Simulation summary

At the PET-OMat-S (machine-learned potential) level, Ga4In2P3Sb3 (P3m1) (remark: without LO-TO splitting) shows a highest optical phonon frequency at Γ of 335 cm^-1.
According to PET-MAD-S 1.6 (machine-learned potential), ordered AlP0.6As0.2Sb0.2 (R3m) (remark: without LO-TO splitting) has a highest optical phonon frequency at Γ of 458 cm^-1.
According to rSCAN, half-Heusler PbPtHf has a mean atomic volume of 22.2 Å^3/atom.
At the HSE06 hybrid DFT level, Zn2MnBa2P2O2 (I4/mmm) (same cell size and shape as Ba2MnZn2As2O2) shows a near-Fermi-level density of states (DOS, window half-width ≈ 0.2 eV) of 0.034 states/eV per atom, a degree of spin polarisation around EF of 51.25 % and a maximum spin magnetic moment on a single atom of 4.312 μB.
At the OFR2 level, Hf3Zn2In intermetallic (P4/mmm) (-0.5% uniaxial deformation along [001]) shows a mean atomic volume of 18.4 Å^3/atom.
At the HSE06 hybrid DFT level, ordered Sn0.5Ge0.5S0.5Te0.5 (R3m) (remark: doubtful: the k-points may have missed a band edge, or a crossing of bands) shows a calculated band-gap energy of 0.42 eV.
According to DFT (PBEsol), ordered Rb0.5Li0.5Cl (P4/nmm) (+0.8% uniaxial deformation along [001]) has a mean atomic volume of 25.5 Å^3/atom.
At the r2SCAN meta-GGA level, MoNi2Ga intermetallic (P4/mmm) (same cell size and shape as MoNi2Al) shows a room-temperature resistivity of 19.3 micro-ohm cm.